Calculated properties

formula	space group	case	theory	remark	result
O vacancy near the interface of Al-doped HfO2/SiO2 on Si(001)	-	2.3 Å into the amorphous SiO2 from interface 2, the first interface of SiO2 with HfO2, total charge 0, reaction: Si-Si + H2 → Si-H + H-Si	HSE06	one path at one site in one model; an end point may not be fully relaxed; the path dips below its start; not checked against measurements	ΔE‡ (forward) 1.86 eV; reaction energy -0.91 eV
indium gallium oxide (amorphous, 1 In per 2 Ga)	-	In atom (bonded to 5 O; 3.67 Å from the defect) at an O vacancy (charge +2; the missing O was bonded to 1 In and 2 Ga; nearest metals Ga at 2.1 Å, Ga at 2.2 Å, In at 2.9 Å, In at 3.3 Å and Ga at 3.4 Å)	LAK on r2SCAN geometries	such values missed their lab check, which had only other elements; a learned potential made the glass	¹¹⁵In nuclear quadrupole coupling constant (C_Q) 310 MHz
otherwise H-covered GaN(0001)	-	reaction N2H4(g) + CH3* → N2H3* + CH4(g) (exchange with a surface group; the molecule's H atom bonds to the surface group's C atom, and the rest of the molecule stays on the surface) at a surface Ga atom, H on three top atoms in four, a neighbouring Ga bears H, 1.05 nm² cell	RPBE//r2SCAN+rVV10	not checked against measurements	adsorption energy prior to reaction, negative for binding -1.13 eV; ΔE_rxn from the separated reactants to the separated products -1.02 eV; reaction energy ΔE, separated reactants → adsorbed products (before desorption) -0.82 eV; energy of desorption of the gaseous product -0.20 eV
bare, unpassivated (100) TiN	-	Si atom (bonded to Ti of the surface) of intact adsorbed SiI4, adsorbate coverage of 0.86 per nm²	PBEsol ΔSCF on r2SCAN+rVV10 geometries	its lab check passed, but had no case like this; partly dissociated, with a bond stretched by over 18%; at best metastable, as a reacted form is lower	EB(Si 2p3/2) (EF = 0, calibrated to one experimental line) 99.69 eV
bare (101)-oriented anatase TiO2 surface	-	etch step F2(g) → F (on 1 O) + F (on 1 Ti) (F2 breaking its F-F bond), 1.16 nm² surface cell	r2SCAN+rVV10	not checked against measurements	energy barrier from the adsorbed reactants to the transition state 0.01 eV; ΔE‡ measured from the separated reactants -0.29 eV; activation energy of the reverse reaction 1.87 eV; largest energy rise from any state to a later one on the reaction profile (overall barrier) 0.01 eV
BH2 adsorbed on the Mo(110) surface with 2.3 preadsorbed acetylacetonate ligands per nm²	-	1.75 nm² cell, acac: acetylacetonate	rev-vdW-DF2	the layer rearranges into a higher form than its reference, and a lower one may exist; the layer has a lower arrangement that the search missed	closest B(ads)–Mo(surf) contact 2.15 Å; closest H(ads)–Mo(surf) contact 2.10 Å; longest boron-hydrogen bond length in the adsorbate 1.25 Å
the reaction SiH3CH3* → SiH2CH3* + H* on Ni/Si-terminated NiSi(111) precovered with 5.2 CH3 per nm²	-	1.16 nm² cell	harmonic transition-state theory on r2SCAN+rVV10//rev-vdW-DF2	the same calculation in rev-vdW-DF2 missed its lab check on clean surfaces' barriers; any barrier to entering the layer is left out; DFT didn't follow the whole path	log10 of the probability of reaction per impinging gas molecule at 300 °C, provided the layer does not block it -5.8
cleavage of hydrogen from surface-bound CH2CHC, with CHCHC and H both staying adsorbed, on Ni2Al3(10-11) terminated by aluminum	-	-	harmonic transition-state theory on optB88-vdW//rev-vdW-DF2	the same calculation in rev-vdW-DF2 missed its lab check on barriers	log10(k1/s⁻¹), forward step, T = 200 °C 3.5; log10(k1/s⁻¹), forward step, T = 300 °C 5.2; log10(k1/s⁻¹), forward step, T = 400 °C 6.4; log10 kb (s⁻¹ per site, unit coverages) at 300 °C 3.5
Si(100)-(2×1), with one Br on each dimer atom	-	one impact of a neutral 25 eV He atom, incident along the normal, aimed at a point 0.1 Å from the highest Si atom, on a line that passes 0.77 Å from Br 2.1 Å above the top and 0.10 Å from Si at the top, slab at 0 K, depths below the host's highest atom, negative above it	r2SCAN molecular dynamics	one trajectory, not a mean	projectile dNN (t = 0.4 fs) 3.07 Å; projectile dNN (t = 2.2 fs) 2.45 Å; projectile dNN (t = 4.1 fs) 1.85 Å; projectile dNN (t = 6.2 fs) 1.32 Å; projectile dNN (t = 7.7 fs) 1.14 Å; projectile dNN (t = 8.8 fs) 1.20 Å
lone Pd adatom on bare wurtzite ZnO(10-10)	-	-	transition-state theory on HSE06//r2SCAN+rVV10 with r2SCAN+rVV10's prefactor	the same calculation in r2SCAN+rVV10 missed its lab check on barriers	single-path hopping rate in the second most favorable direction at 25 °C 720 s⁻¹; single-path hopping rate in the second most favorable direction at 100 °C 54000 s⁻¹; single-path hopping rate in the second most favorable direction at 250 °C 7.5e+06 s⁻¹; single-path hopping rate in the second most favorable direction at 400 °C 1.1e+08 s⁻¹
gaseous BMe(OPh)	-	name: methyl(phenoxo)boron	ωB97M-V//ωB97X-D3(BJ)	not checked against measurements	adiabatic electron affinity 0.48 eV
aqueous-phase hydrolysis of the Si-Ge linkage by water in the SiH2(GeH3)-GeH3 cluster representing SiGe	-	extra explicit H2O: 6, medium: pure water, mechanism: associative	r2SCAN-D4/SMD//B3LYP-D4	this method missed its lab check; ωB97M-V's barriers for Ge and SiGe are far above those from measured etch rates	ΔG‡ at 25 °C (maximum rise in G from the reactants or any prior minimum) 97.3 kJ/mol; log10 of the pseudo-first-order Eyring rate constant per bond in s⁻¹ at 25 °C in pure water -4.2
homogeneous gas-phase protolytic reaction between Ta(CH3)3Cl2 and CH3OH producing Ta(CH3O)(CH3)2Cl2 and CH4	-	-	r2SCAN-D4//ωB97X-D3(BJ)	the same calculation in ωB97M-V missed its lab check on activation energies	H(TS) − H(separated reactants) at 298 K on the singlet (S = 0) surface 17.9 kJ/mol
InGaZnO4 in the amorphous phase	-	Ga atom (neighbours O at 1.88, 1.93, 1.93 and 1.94 Å; H at 1.68 Å; nearest metal Ga at 3.05 Å; 1.68 Å from the defect) at an O vacancy holding one H (charge -1; as H on metal; the missing O was bonded to 1 In, 2 Ga and 1 Zn; nearest metals Zn at 1.9 Å, Ga at 1.9 Å, In at 2.5 Å, Ga at 2.9 Å and Ga at 3.1 Å)	LAK ΔSCF on r2SCAN geometries	not checked against measurements; a learned potential made the glass; it may ionize in a larger cell; metals trap two of the electrons, and in HSE06 such forms are almost never as stable as charge +1; includes a lasting rearrangement of the glass; without the cell's charged background, about 0.2 eV higher per unit of positive charge	gallium 2p core-level binding energy minus its mean value in the film without defects 0.10 eV
gallium monophosphide	-	Ga-site K, at the chemical-potential limit giving the lowest formation energy, Δμ(K) = -0.75 eV, Δμ(Ga) = -0.6 eV (elemental references)	r2SCAN with HSE06 band edges	not converged with the cell's size; not checked against measurements	ΔEf(q = 0) with the Fermi energy at the VBM 4.36 eV; ΔEf(q = -1) with the Fermi energy at the VBM 5.16 eV; ΔEf(q = -2) with the Fermi energy at the VBM 6.46 eV; defect formation energy at mid-gap 4.03 eV
rutile tin(IV) oxide	-	Sn-site Ir, charge +1, spin 1, about D2h symmetry, nucleus: Sn with 6 O at 2.05 to 2.09 Å, 3.21 Å from the atom with the most spin, mean of 2 alike	PBEsol on HSE06 geometries	the isotropic part lacks core polarization	isotropic ¹¹⁹Sn hyperfine coupling constant A_iso 90.2 MHz; anisotropic ¹¹⁹Sn hyperfine coupling constant b (A∥ = a + 2b) 0.90 MHz
As vacancy near the interface of pseudomorphic In0.5Al0.5As on In0.5Ga0.5As(001)	-	6.6 angstroms inside the In0.5Ga0.5As from interface 1, at a site with 2 Ga and 2 In bonds	r²SCAN	one site in one model; the defect moves or rebonds away from this site; not converged with the cell's size; the same calculation in HSE06 missed its lab check	disproportionation energy U_eff for 2 D^q → D^(q+1) + D^(q−1), q = -2 -0.11 eV
amorphous SiO2 with a surface OH density of 4.1 nm⁻²	-	reaction O-H* + O-Y(OH)2* → (O)2Y(OH)* + H2O (condensation; following O-H* + YCp3 → O-Y(C5H5)2* + CpH and then O-Y(C5H5)2* + H2O → O-Y(C5H5)(OH)* + CpH and then O-Y(C5H5)(OH)* + H2O → O-Y(OH)2* + CpH; the grafted Y is bonded to two O and one OH of the surface), 1.45 nm² supercell	transition-state theory on HSE06-D3(BJ)//r2SCAN+rVV10	not checked against measurements; a surface group had already gained or lost an atom, unlike in the equation; may be largely strain; one patch of a glass that a learned potential made; the products lie above the transition state; the starting fragment isn't quite the equation's; this method's largest rise lies between other states	lg k (k in s⁻¹) from the initial state at 100 °C 10.9; lg k (k in s⁻¹) from the initial state at 200 °C 11.1; lg k (k in s⁻¹) from the initial state at 300 °C 11.2; lg k (k in s⁻¹) from the initial state at 400 °C 11.3
O vacancy with added N near the amorphous HfO2/amorphous InGa3Zn2O8 interface	-	z = 1.4 Å into amorphous InGa3Zn2O8, with z = 0 at interface 1	HISS	one site in one model; includes a wider rearrangement of the stack; a lower state of another sort isn't counted; a lower structure may be missing; the passivant doesn't stay bonded at the defect; its depth differs with its charge; not checked against measurements	energy required to remove the N atom to a free atom, with the Fermi level at the VBM of amorphous InGa3Zn2O8 11.50 eV; binding energy with respect to atomic N (positive = exothermic binding) at EF = EV + Eg/2 of amorphous InGa3Zn2O8 5.78 eV
magnesium monoxide	-	complex formed by Mg-site Ga and Mg-site Li, charge +1, spin 1/2, about Cs symmetry, nucleus: Mg with 6 O at 2.00 to 2.22 Å, 2.22 Å from the atom with the most spin	r2SCAN on HSE06 geometries	HSE06, which gave the structure, may spread the hole too far	²⁵Mg quadrupolar coupling constant CQ 2.66 MHz; spin density integrated over the atom's Voronoi cell 0.002 electrons
zinc-blende SiGe	F-43m	interstitial Co, an ordered alloy, charge 0, spin 3/2, about Td symmetry, nucleus: Ge with 4 Si at 2.40 to 2.43 Å and 1 Co at 2.80 Å, 2.8 Å from the atom with the most spin, mean of 6 alike	DD-PBE0 on HSE06 geometries	the isotropic part lacks core polarization	⁷³Ge isotropic HF parameter a -6.45 MHz; uniaxial part (A∥ − A_iso)/2 of the Ge-73 hyperfine tensor 0.20 MHz
C	Fd-3m	Sn on C's site next to interstitial H, net spin 0 μB at charge +1 and 1 μB at charge 0	HISS	the pair isn't bound at some charges; such values missed their lab check	vertical transition energy for radiative electron capture, initial charge state +1 2.03 eV; Franck-Condon photoionization energy for electron release from charge 0 4.71 eV; vertical emission energy for radiative hole capture at charge state 0 1.31 eV; optical ionization energy (vertical) for hole detrapping from charge +1 3.99 eV
product complex of the gas-phase silylation MoH2Cp2 + Si2Cl6 → MoH(SiCl3)Cp2 + SiHCl3	-	spin multiplicity 1	ωB97X-D3(BJ)	-	ΔS with respect to the free reactants at 298 K and 1 bar -171.3 J/(mol K); sum of Hirshfeld atomic charges Σq over the fragment from reactant 1 0.23 e
(CH3)3CNH2* dissociating to CH3C(CH2)(CH3)NH2* + H* on Rh(111) at 2.5 Me-amd/nm²	-	1.57 nm² cell, Me-amd: N,N'-dimethylacetamidinate	r2SCAN+rVV10//rev-vdW-DF2	the same calculation in rev-vdW-DF2 missed its lab check on clean surfaces' barriers; the slab's lower magnetic state isn't used	Ea from the adsorbed reactant 0.69 eV
gaseous CoCp(NCMe)	-	name: (acetonitrile)(cyclopentadienyl)cobalt	r2SCAN-D4//ωB97X-D3(BJ)	the singlet is spin-contaminated, so the true gap may differ much; a ground state's spin is unsure	relative electronic energy of the singlet (triplet = 0) 0.26 eV
Ta-terminated (0001) face of θ-TaN	-	ordered monolayer of the carboxylic acid C5H10O2 (R-COOH → RCOO* + ½ H2, R = butyl), molecular coverage 4.48 nm⁻², 1 per periodic cell	rev-vdW-DF2	not checked against measurements	substrate work function before coating 5.30 eV
zinc-blende InP	F-43m	Sn migration by the interstitial mechanism, path: the lowest for long-range travel, charge 0	HSE06	a rival form or path lies close; the same calculation in r2SCAN missed its lab check	pressure derivative of the migration barrier, dE_m/dP -0.1 Å³; minimum ∂Em/∂ε_biax over orientations, (001) plane, tensile strain positive -40 meV/%; biaxial strain sensitivity of the activation energy for migration, (001) plane, tension positive, signed maximum over orientations 21 meV/%; (∂Em/∂ε)_min over orientations, uniaxial stress along [110], tension positive -38 meV/%; max. dE_m/dε over orientations (uniaxial stress ∥ [110], tensile ε > 0) 10 meV/%
reaction Ni(dmap)2(g) + 5 AlH3(N(CH3)3)(g) → NiAl3(s) + 2 AlH2(dmap)(g) + 5 N(CH3)3(g) + 11/2 H2(g)	-	dmap: 1-dimethylamino-2-propoxide	ωB97M-V with measured sublimation enthalpies and rev-vdW-DF2's formation energy of the solid	this method missed its lab check	enthalpy of reaction at 298 K -3.70 eV
titanium disilicide	Cmcm	suspended 1.23 nm diameter [001]-oriented nanowire, 30 atoms per unit cell, composition Ti10Si20	PBEsol on rescaled r2SCAN geometries	this method missed its lab check on elements' work functions	Φ 3.97 eV
amorphous HfO2 with a surface OH density of 6.7 nm⁻²	-	reaction O-H* + HfCp(NMe2)3 → O-Hf(C5H5)(NMe2)2* + HNMe2 (first ligand exchange), 1.19 nm² supercell	r2SCAN+rVV10	one patch of a glass that a learned potential made	change in zero-point energy from isolated reactants to isolated products 0.07 eV
V_O+N near the SiO2/4H-SiC polar-face interfaces	-	depth 0.9 Å in a-SiO2 from interface 1, on Si-face 4H-SiC (0001)	HSE06	one site in one model; not checked against measurements	binding energy with respect to atomic N (positive = exothermic binding), q = 0 → 0 5.08 eV; energy gained on binding a free N atom with the Fermi level at the top of the 4H-SiC valence band 4.39 eV; E_bind(N) (isolated-atom reference, exothermic positive, EF at midgap of 4H-SiC) 5.55 eV; binding energy relative to an isolated N atom with the Fermi level at the conduction band minimum of 4H-SiC (positive = bound) 7.12 eV
niobium disilicide	P6222	Ag diffusion via vacancies, substituting for Nb, as a complex with a vacant Nb site	RPBE on r2SCAN geometries	not checked against measurements; an upper bound; activation energies built on it missed their lab check	migration barrier in all three dimensions 4.54 eV; peak energy of the highest impurity–vacancy exchange step, measured from the most strongly bound impurity–vacancy pair 3.24 eV